Calculated properties

DFT-HSE06 run on Fe₆In₂N in Fm-3m, No. 225 finished: net magnetic moment = 1.83 μB per atom
DFT-r2SCAN run on Pt5Ni in P4/mmm, spins alternating (110) planes (remark: doubtful) finished: net magnetic moment = 0.00 μB per atom